{"formula": "(010)-oriented Ti2IrSi2 surface", "sg": "C2/m, No. 12", "case": "thickness t = 5.8 Å", "xc": "DFT (r2SCAN)", "average DOS within approximately ±0.2 eV of the Fermi level [states/eV per atom]": 1.000}
{"formula": "(010)-oriented Pb5STe4 surface", "sg": "C2/m, No. 12", "case": "thickness t = 6.7 Å", "xc": "hybrid DFT (HSE06)", "mean nearest-neighbour distance [angstrom]": 2.949, "vertical distance between the film's topmost and bottommost nuclei [angstrom]": 4.661, "shortest interatomic distance [angstrom]": 2.625}
{"formula": "Cd2Zn3S2Te3", "sg": "R3m, No. 160", "case": "neutral native Zn interstitial, supercell size: 30 atoms, reference: pure elements", "xc": "DFT (r2SCAN)", "defect formation energy [eV]": 1.05}
{"formula": "H2MnAsO5", "sg": "C2/c, No. 15", "xc": "SCAN+rVV10", "remark": "not the ground state", "calculated largest energy gap near the Fermi level [eV]": 1.453, "calculated energy gap between occupied and unoccupied states [eV]": 1.453}
{"formula": "MnGaGe", "sg": "P4/nmm, No. 129", "case": "Pt-on-Ga substitution, sublattice concentration 1/8", "xc": "BLYP", "average DOS within approximately ±0.4 eV of the Fermi level [states/eV per atom]": 0.515, "spin polarization around the Fermi energy [%]": -20.26, "total magnetic moment per cell [Bohr magnetons]": 15.27, "largest atomic spin magnetic moment [Bohr magnetons]": 1.978}
{"formula": "CuGeF6", "sg": "P-1, No. 2", "case": "neutral Cu antisite on the Ge site, supercell size: 32 atoms", "xc": "hybrid DFT (HSE06)", "remark": "doubtful", "calculated largest energy gap near the Fermi level [eV]": 2.150}
{"formula": "HfPt2Au", "sg": "P4/mmm, No. 123", "xc": "MACE-MPA-0 (machine-learned potential)", "lowest optical phonon frequency at Γ (imaginary shown as negative) [cm-1]": 85.74}
{"formula": "FeCoPt2", "sg": "Cm, No. 8", "case": "neutral Pt antisite on the Co site, supercell size: 36 atoms", "xc": "DFT-PBEsol", "mean outward relaxation of the nearest neighbours around the defect [angstrom]": 0.045, "maximum host-atom displacement Δr_max [angstrom]": 0.081}
{"formula": "(10-10)-oriented Pt2PdSn6 surface", "sg": "P-3m1, No. 164", "case": "thickness t = 7.9 Å", "xc": "DFT (LDA)", "work function [eV]": 4.63}
{"formula": "rock-salt TiN", "sg": "Fm-3m, No. 225", "case": "Ni-on-Ti substitution, sublattice concentration 1/16", "xc": "hybrid DFT (HSE06)", "average DOS within approximately ±0.4 eV of the Fermi level [states/eV per atom]": 0.297, "spin polarization around the Fermi energy [%]": 0.24, "total magnetic moment per cell [Bohr magnetons]": 1.948, "largest atomic spin magnetic moment [Bohr magnetons]": 1.629}
{"formula": "(0001)-oriented Sc4Ir2Rh surface", "sg": "R-3m, No. 166", "case": "thickness t = 14.6 Å", "xc": "r2SCAN+D3(BJ)-ATM+SOC", "work function [eV]": 2.83}
{"formula": "Sr2Ag3GaAl4", "sg": "P-4m2", "case": "Zr substituting for Sr, 25% Zr", "xc": "DFT (r2SCAN)", "cell length a [angstrom]": 4.384, "unit-cell edge length c [angstrom]": 10.79, "doped-site bond distance d_avg, averaged over the 16 nearest neighbours [angstrom]": 3.315, "volume change per atom [%]": -4.668}
{"formula": "Cd3Zn2Te3Se2", "sg": "Cm, No. 8", "xc": "Stillinger-Weber (force field)", "B0 [GPa]": 53}
{"formula": "(110)-oriented Rb2IrO2F4 surface", "sg": "C2/m, No. 12", "case": "thickness t = 10.3 Å", "xc": "DFT (r2SCAN)", "γ_surf [J/m^2]": 0.25}
{"formula": "(0001)-oriented TaRu3 surface", "sg": "P63/mmc, No. 194", "case": "thickness t = 6.5 Å", "xc": "DFT-PBEsol", "work function [eV]": 4.73}
{"formula": "TaMo", "sg": "C2/m, No. 12", "xc": "DFT-PBEsol", "ΔEf [eV atom⁻¹]": -0.16}
{"formula": "MgTiCu4In2", "sg": "P4/mmm, No. 123", "case": "vanadium-on-Ti substitution, sublattice concentration 1/4", "xc": "DFT-PBEsol", "average DOS within approximately ±0.4 eV of the Fermi level [states/eV per atom]": 0.388}
{"formula": "HfVS2Se2", "sg": "Cm, No. 8", "case": "atomically thin sheet, 2-layer slab", "xc": "rVV10", "remark": "doubtful", "work function [eV]": 5.81}
{"formula": "Ge8SSe2Te5", "sg": "Pm", "case": "neutral Se-on-Te antisite (site 5 of 5), 32-atom cell, from the pure elements", "xc": "DFT-PBEsol", "defect formation energy [eV]": -0.25}
{"formula": "(10-10)-oriented Hf2Mn3Ge surface", "sg": "P63/mmc, No. 194", "case": "thickness t = 8.5 Å", "xc": "hybrid DFT (HSE06)", "remark": "doubtful: it includes the strain energy of another functional's geometry", "γ_surf [J/m^2]": 1.87}
{"formula": "SrAuBiSe3", "sg": "P21/m", "case": "(110) surface, 10.8 Å film", "xc": "hybrid DFT (HSE06)", "electron affinity (EA) [eV]": 3.90}
{"formula": "Cd3Se2Te", "sg": "Fdd2, No. 43", "case": "As-on-Se substitution (site 2 of 3), sublattice concentration 1/8", "xc": "DFT (r2SCAN)", "substitutional energy [eV]": 2.08}
{"formula": "Sc2Co2Si", "sg": "C2/c", "case": "(100) surface, 12.7 Å film", "xc": "DFT (r2SCAN)", "work function [eV]": 3.68}
{"formula": "TaMnTe2", "case": "neutral Te vacancy (4-fold site) in a sheet, 32-atom cell", "xc": "hybrid DFT (HSE06)", "remark": "doubtful: the k-mesh, or the interpolation on it, may be too coarse", "total magnetic moment per cell [Bohr magnetons]": 18.05}
{"formula": "La2ScPt3Si4", "sg": "P-4m2", "case": "neutral Sc-on-Pt antisite (5-fold site), 30-atom cell", "xc": "DFT (r2SCAN)", "mean outward relaxation of the nearest neighbours around the defect [angstrom]": 0.242, "maximum host-atom displacement Δr_max [angstrom]": 0.335}
{"formula": "(001)-oriented TaRh2 surface", "sg": "I41/amd, No. 141", "case": "thickness t = 12.0 Å", "xc": "PET-OMat-S (machine-learned potential)", "γ_surf [J/m^2]": 2.64}
{"formula": "CsCoCl3", "sg": "P63/mmc", "case": "Cu substituting for Co, 25% Cu", "xc": "hybrid DFT (HSE06)", "total magnetic moment per cell [Bohr magnetons]": 10, "largest atomic spin magnetic moment [Bohr magnetons]": 2.647}
{"formula": "(010)-oriented Co2Pt2Cu surface", "sg": "Imm2, No. 44", "case": "thickness t = 3.6 Å", "xc": "DFT (r2SCAN)", "γ_surf [J/m^2]": 1.89}
{"formula": "Ga3Al2P4Sb", "sg": "C2, No. 5", "xc": "evGW0@PBEsol", "calculated E_gap [eV]": 1.40}
{"formula": "(0001)-oriented IrZn2Ge surface", "sg": "P63/mmc, No. 194", "case": "thickness t = 4.1 Å", "xc": "hybrid DFT (HSE06)", "remark": "doubtful: it includes the strain energy of another functional's geometry", "γ_surf [J/m^2]": 1.26}
{"formula": "Pd3NiSi4", "sg": "Pm, No. 6", "case": "neutral Si-site vacancy (site 3 of 4), supercell size: 32 atoms", "xc": "AM05", "average DOS within approximately ±0.4 eV of the Fermi level [states/eV per atom]": 0.263}
{"formula": "SrPtGa3", "sg": "C2/c", "case": "Si substituting for Ga (5-fold site), 1 in 18", "xc": "hybrid DFT (HSE06)", "substitutional energy [eV]": -0.03}